First-principles data

Ti2Mo2SSe7 (P3m1), neutral Ti vacancy (site 2 of 2), 36-atom cell, from the pure elements by HSE06+D3(BJ) (remark: doubtful: it includes the strain energy of another functional's geometry) → energy of formation 5.58 eV
ordered Cs2.5K0.5Bi (P-6m2), neutral potassium vacancy (V_K), 32 atoms per supercell, pure elements as reference by r²SCAN+D4 → energy of formation 1.18 eV
Al5PAs2Sb2 (R3m), neutral aluminum vacancy (V_Al) (site 4 of 5), 70 atoms per supercell, pure elements as reference by PET-OMat-S (machine-learned potential) → energy of formation 3.36 eV
Si2CGe (Cm), neutral silicon vacancy (V_Si) (site 8 of 8), 48 atoms per supercell, pure elements as reference by DFT (LDA) (remark: doubtful: it includes the strain energy of another functional's geometry) → energy of formation 0.54 eV
AlZnNb4C2 (P-6m2), neutral niobium vacancy (V_Nb) (site 1 of 2), 32 atoms per supercell, pure elements as reference by hybrid DFT (HSE06) (remark: doubtful: it includes the strain energy of another functional's geometry) → energy of formation 4.20 eV
Pt7Ni5 (P2/m), neutral Ni vacancy (next to 6 Ni and 6 Pt), 24-atom cell, Pt-rich by hybrid DFT (HSE06) (remark: doubtful: it includes the strain energy of another functional's geometry) → energy of formation 1.15 eV
AlNi4Y2Si3 (P-4m2), neutral aluminum-on-yttrium antisite (Al_Y), 30 atoms per supercell, pure elements as reference by DFT-PBEsol → energy of formation 3.14 eV
AlGa2LaMg (I-4m2), neutral lanthanum-on-magnesium antisite (La_Mg), 25 atoms per supercell, pure elements as reference by PET-MAD-S 1.6 (machine-learned potential) → energy of formation 1.31 eV
CaRuPd2Ga4 (R-3m), neutral Ga-on-Pd antisite, 32-atom cell, from the pure elements by DFT (r2SCAN) → energy of formation 0.83 eV
Pt4Ca3Si2 (C2/m), neutral platinum vacancy (V_Pt) (3-fold site), 27 atoms per supercell, pure elements as reference by r²SCAN+SOC (remark: doubtful: it includes the strain energy of another functional's geometry) → energy of formation 2.14 eV
Mg2KCsSb2 (P4mm), neutral cesium-on-potassium antisite (Cs_K), 24 atoms per supercell, pure elements as reference by PET-OMat-S (machine-learned potential) → energy of formation -0.03 eV
PtSeTe (P-3m1), neutral Pt vacancy (next to 6 Te), 36-atom cell, from the pure elements by HSE06+D3(BJ) (remark: doubtful: it includes the strain energy of another functional's geometry) → energy of formation 3.30 eV
GaSc3Y2N6 (C2/m), neutral scandium vacancy (V_Sc) (site 2 of 2), 36 atoms per supercell, pure elements as reference by DFT (LDA) (remark: doubtful: it includes the strain energy of another functional's geometry) → energy of formation 9.24 eV
ZnIr3Y2 (R-3m), neutral iridium vacancy (V_Ir), 24 atoms per supercell, pure elements as reference by hybrid DFT (HSE06) (remark: doubtful: it includes the strain energy of another functional's geometry) → energy of formation 2.26 eV
GaCu3Pd4 (I4/mmm), neutral carbon interstitial (C_i), 32 atoms per supercell, pure elements as reference by rev-vdW-DF2 (remark: doubtful: it includes the strain energy of another functional's geometry) → energy of formation 3.28 eV
Ag5SrSe4 (Immm), neutral silver vacancy (V_Ag) (4-fold site), 30 atoms per supercell, pure elements as reference by vdW-DF3-opt2 (remark: doubtful: it includes the strain energy of another functional's geometry) → energy of formation 0.57 eV
Zn3PdPt2Zr3 (P31m), neutral nitrogen interstitial (N_i), 27 atoms per supercell, pure elements as reference by DFT (r2SCAN) → energy of formation -0.66 eV
FeCa3N3 (P63/m), neutral interstitial calcium (Ca_i), 28 atoms per supercell, pure elements as reference by r²SCAN+rVV10 → energy of formation 0.85 eV
Fe4CoGe2 (R-3m), neutral Co-on-Fe antisite (next to 3 Co, 7 Fe and 4 Ge), 28-atom cell, from the pure elements by r²SCAN+rVV10 (remark: doubtful: it includes the strain energy of another functional's geometry) → energy of formation -0.25 eV
ZrMn6GaSn5 (P-6m2), neutral Sn interstitial, 39-atom cell, from the pure elements by MACE-MPA-0 (machine-learned potential) → energy of formation 3.89 eV
Mo2W2GeSi7 (Cm), neutral molybdenum vacancy (V_Mo), 36 atoms per supercell, pure elements as reference by DFT (r2SCAN) → energy of formation 3.64 eV
AlPtMo5Ti (Pmm2), neutral platinum-on-titanium antisite (Pt_Ti), 32 atoms per supercell, pure elements as reference by hybrid DFT (HSE06) (remark: doubtful: it includes the strain energy of another functional's geometry) → energy of formation 0.21 eV
In3Al2N3As2 (Cm), neutral F interstitial, 30-atom cell, from the pure elements by vdW-DF-cx (remark: doubtful: it includes the strain energy of another functional's geometry) → energy of formation -2.89 eV
Ga3InZn4La2 (P-4m2), neutral nitrogen interstitial (N_i), 30 atoms per supercell, pure elements as reference by r²SCAN+SOC (remark: doubtful: it includes the strain energy of another functional's geometry) → energy of formation 0.30 eV
Ru3TiO8 (P2/m), neutral oxygen vacancy (V_O) (site 4 of 4), 48 atoms per supercell, pure elements as reference by DFT (r2SCAN) → energy of formation 4.04 eV
La2PdCu3Ge4 (P-4m2), neutral Cu vacancy (5-fold site), 30-atom cell, from the pure elements by hybrid DFT (HSE06) (remark: doubtful: it includes the strain energy of another functional's geometry) → energy of formation 0.98 eV
Pd3Ca2Si (R-3m), neutral calcium-on-palladium antisite (Ca_Pd), 24 atoms per supercell, pure elements as reference by MS0 (remark: doubtful: it includes the strain energy of another functional's geometry) → energy of formation 2.94 eV
Cu3Pt2 (C2/m), neutral copper vacancy (V_Cu) (site 1 of 2), Pt-rich case, periodic cell with 30 atoms by MACE-MPA-0 (machine-learned potential) → energy of formation 1.08 eV
Al9Cu4Ni2 (P-3m1), neutral copper vacancy (V_Cu) (next to 8 Al and 3 Cu), 45 atoms per supercell, pure elements as reference by DFT (LDA) (remark: doubtful: it includes the strain energy of another functional's geometry) → energy of formation 0.83 eV
GaZnPd2Sr (I-4m2), neutral palladium vacancy (V_Pd), 25 atoms per supercell, pure elements as reference by r²SCAN+SOC (remark: doubtful: it includes the strain energy of another functional's geometry) → energy of formation 1.56 eV
Al4Zn4Mg5 (P-1), neutral zinc-on-magnesium antisite (Zn_Mg) (4-fold site), 26 atoms per supercell, pure elements as reference by DFT (LDA) (remark: doubtful: it includes the strain energy of another functional's geometry) → energy of formation 0.19 eV
ordered Sn0.0625Ge0.375Si0.5625 (Pm), neutral tin-on-silicon antisite (Sn_Si) (site 2 of 9), 32 atoms per supercell, pure elements as reference by hybrid DFT (HSE06) (remark: doubtful: it includes the strain energy of another functional's geometry) → energy of formation 0.54 eV